First-principles data

| Crystal | Theory | Remark | Reaction energy at infinite separation of the adsorbed species [eV] |
|---|---|---|---|
| loss of one Cl atom from adsorbed BHCl2 to the Co(0001) surface, leaving BHCl* and Cl* | rev-vdW-DF2 | not checked against measurements | -0.56 |